Calculations on ZnLiAsO4 [I-4] with SevenNet-l3i5+D3(BJ) (machine-learned potential) yield a softest optical mode frequency at q = 0 (negative if unstable) of 154.0 cm⁻¹.
With LDA, we obtain for LiTaO2 [P63/mmc] a softest optical mode frequency at q = 0 (negative if unstable) of 55.43 cm⁻¹, a ⟨ε_∞⟩ of 7.725, a zero-frequency electronic refractive index (directional average) of 2.780 and a birefringence Δn (n_e − n_o) of -1.153.